crystal	system	functional	remark	segregation energy from the film's middle (negative if favorable) [eV per Sr]
Pca2_1 Hf0.5Zr0.5O2 (111) slab in vacuum (6 cation layers)	polar axis c, Hf and Zr in alternate planes, with 1 × (OH⁻ added on the positive face and H⁺ added on the negative face), doped with 1 Sr for Hf and 1 O vacancy per 45 Å² cell, dopants in the outermost cation layer at the polarization's positive face	one-shot HSE06 on r2SCAN+rVV10 orbitals and geometries	the same calculation in r2SCAN+rVV10 missed its lab check; includes a lasting rearrangement of the host; the doped film is only metastable with the dopants in the middle; includes a rearrangement of a face with the dopants in the middle	-2.905